Simulation summary

Compound & Space group & Case & Method & Remark & Result \\
\hline
tetragonal AuGaTeSe & P4mm, no. 99 & - & rev-vdW-DF2 & - & density of electronic states g(E) within roughly 0.2 eV on either side of the Fermi level 0.362 states/eV per atom \\
tetragonal LuGa2Al2 & I4/mmm, no. 139 & -1% (001) biaxial strain & DFT (PBEsol) & doubtful & density of electronic states g(E) within roughly 0.2 eV on either side of the Fermi level 0.353 states/eV per atom \\
orthorhombic Au6InSn & Cmmm, no. 65 & shear strain of +1.5% between the [100] and [010] directions & DFT (PBEsol) & - & density of electronic states g(E) within roughly 0.2 eV on either side of the Fermi level 0.362 states/eV per atom; strain energy Es 0.272 meV atom⁻¹; τ 0.328 GPa \\
trigonal Re2MoSe4Te2 & P3m1, no. 156 & - & HSE06 hybrid DFT & - & density of electronic states g(E) within roughly 0.2 eV on either side of the Fermi level 0.364 states/eV per atom \\
monoclinic Au3POSe3 & Cm, no. 8 & - & r2SCAN meta-GGA & - & density of electronic states g(E) within roughly 0.2 eV on either side of the Fermi level 0.079 states/eV per atom \\
1T-silicon ditelluride & - & -3% [11-20] uniaxial strain & r2SCAN+D3(BJ) & - & density of electronic states g(E) within roughly 0.2 eV on either side of the Fermi level 0.373 states/eV per atom; Fermi velocity averaged over the Fermi surface 5.551 10⁵ m/s; strain energy Es 4.461 meV atom⁻¹; uniaxial stress σ (positive in tension) -2.005 GPa \\
cubic CsGa6 & Pm-3m, no. 221 & - & DFT (PBEsol) & - & density of electronic states g(E) within roughly 0.2 eV on either side of the Fermi level 0.414 states/eV per atom; arithmetic mean of the Voigt and Reuss shear moduli 9.70 GPa; Hill Young's modulus EH 26.59 GPa; elastic constant C11 73.77 GPa; elastic constant C12 14.65 GPa; elastic constant C44 3.53 GPa \\
cubic CrCd3Te4 & P-43m, no. 215 & - & r2SCAN meta-GGA & - & density of electronic states g(E) within roughly 0.2 eV on either side of the Fermi level 0.667 states/eV per atom; spin polarisation in the vicinity of the Fermi level 100 %; maximum local spin moment 3.588 μB \\
In3GaBSb5 & R3m & - & r2SCAN meta-GGA & - & density of electronic states g(E) within roughly 0.2 eV on either side of the Fermi level 0.067 states/eV per atom \\
monoclinic Nb2NiBi & P21/m, no. 11 & under biaxial strain of +1% in the (010) plane, other dimensions fixed & HSEsol+SOC & - & density of electronic states g(E) within roughly 0.2 eV on either side of the Fermi level 0.534 states/eV per atom; strain energy Es 3.453 meV atom⁻¹; average in-plane stress (tensile positive) 2.999 GPa \\
tetragonal TaNbNi3 & P4mm, no. 99 & - & vdW-DF-C09 & - & density of electronic states g(E) within roughly 0.2 eV on either side of the Fermi level 0.593 states/eV per atom \\
orthorhombic ZrTaV6 & Amm2, no. 38 & - & HSE06 hybrid DFT & - & density of electronic states g(E) within roughly 0.2 eV on either side of the Fermi level 0.828 states/eV per atom \\
tetragonal Zr3Au2In & P4/mmm, no. 123 & +1% [001] uniaxial strain & r2SCAN-L & - & density of electronic states g(E) within roughly 0.2 eV on either side of the Fermi level 0.913 states/eV per atom; uniaxial stress σ (positive in tension) 0.563 GPa \\
HCl & Pm-3m & at 1.5 GPa & TASK & - & density of electronic states g(E) within roughly 0.2 eV on either side of the Fermi level 0.810 states/eV per atom; Fermi velocity averaged over the Fermi surface 4.251 10⁵ m/s \\
orthorhombic Sr2Mn4SnSi3 & Amm2, no. 38 & - & HSEsol & - & density of electronic states g(E) within roughly 0.2 eV on either side of the Fermi level 0.317 states/eV per atom; spin polarisation in the vicinity of the Fermi level 15.51 %; maximum local spin moment 3.776 μB \\
orthorhombic CaLaAlSn & Amm2, no. 38 & - & r2SCAN+SOC & - & density of electronic states g(E) within roughly 0.2 eV on either side of the Fermi level 0.509 states/eV per atom; Fermi velocity averaged over the Fermi surface 3.235 10⁵ m/s \\
tetragonal BaSr4Y4 & I4/mmm, no. 139 & - & DFT (PBEsol) & - & density of electronic states g(E) within roughly 0.2 eV on either side of the Fermi level 1.823 states/eV per atom; arithmetic mean of the Voigt and Reuss shear moduli 9.66 GPa; Hill Young's modulus EH 25.15 GPa; elastic constant C11 37.95 GPa; elastic constant C12 5.71 GPa; elastic constant C13 19.22 GPa \\
MoNbCN & C2/m & - & MS-PBEl & - & density of electronic states g(E) within roughly 0.2 eV on either side of the Fermi level 0.456 states/eV per atom \\
orthorhombic Hf5Cr & Cmmm, no. 65 & - & WC & - & density of electronic states g(E) within roughly 0.2 eV on either side of the Fermi level 1.173 states/eV per atom \\
Sc4AsTe2Se & I4/mmm & - & vdW-DF & - & density of electronic states g(E) within roughly 0.2 eV on either side of the Fermi level 0.518 states/eV per atom \\
tetragonal Ti3WCu2 & P4/mmm, no. 123 & - & BLYP & - & density of electronic states g(E) within roughly 0.2 eV on either side of the Fermi level 1.261 states/eV per atom \\
tetragonal Bi2FeScO6 & P4/mmm, no. 123 & - & AM05 & doubtful & density of electronic states g(E) within roughly 0.2 eV on either side of the Fermi level 0.524 states/eV per atom; maximum local spin moment 1.797 μB \\
hexagonal Nb2MoCrN4 & P-6m2, no. 187 & - & HSE06 hybrid DFT & - & density of electronic states g(E) within roughly 0.2 eV on either side of the Fermi level 0.319 states/eV per atom \\
Ta7Mo & P4/mmm & - & optPBE-vdW & - & density of electronic states g(E) within roughly 0.2 eV on either side of the Fermi level 1.275 states/eV per atom \\
tetragonal Zr5Te4 & I4/m, no. 87 & under biaxial strain of +1.6% in the (001) plane, other dimensions fixed & OFR2 & - & density of electronic states g(E) within roughly 0.2 eV on either side of the Fermi level 0.669 states/eV per atom \\
orthorhombic ScNi2Pt2Au & Imm2, no. 44 & under biaxial strain of +2.4% in the (001) plane, other dimensions fixed & DFT (PBEsol) & - & density of electronic states g(E) within roughly 0.2 eV on either side of the Fermi level 0.886 states/eV per atom; strain energy Es 22.06 meV atom⁻¹; average in-plane stress (tensile positive) 9.373 GPa \\
tetragonal MoCo3 & I4/mmm, no. 139 & - & PBEsol+SOC & - & density of electronic states g(E) within roughly 0.2 eV on either side of the Fermi level 1.019 states/eV per atom; maximum local spin moment 0.912 μB; largest absolute orbital contribution to an atom's magnetic moment 0.047 μB \\
tetragonal VNi6Si & P4/mmm, no. 123 & - & DFT (PBEsol) & - & density of electronic states g(E) within roughly 0.2 eV on either side of the Fermi level 0.769 states/eV per atom; arithmetic mean of the Voigt and Reuss shear moduli 111.7 GPa; Hill Young's modulus EH 289.9 GPa; elastic constant C11 342.6 GPa; elastic constant C12 184.2 GPa; elastic constant C13 190.5 GPa \\
orthorhombic AuBiOS & Cmme, no. 67 & - & LAK & - & density of electronic states g(E) within roughly 0.2 eV on either side of the Fermi level 0.021 states/eV per atom \\
cubic YbPt & Pm-3m, no. 221 & - & AM05 & doubtful: the average over energy may be far from the value at the Fermi level itself, and can even change the other way & density of electronic states g(E) within roughly 0.2 eV on either side of the Fermi level 9.661 states/eV per atom \\
HfZr4N5 & I4/mmm & - & EV93 & - & density of electronic states g(E) within roughly 0.2 eV on either side of the Fermi level 0.331 states/eV per atom \\
monoclinic Mg2Ni2Si3 & C2/m, no. 12 & - & DFT (PBEsol) & - & density of electronic states g(E) within roughly 0.2 eV on either side of the Fermi level 0.298 states/eV per atom \\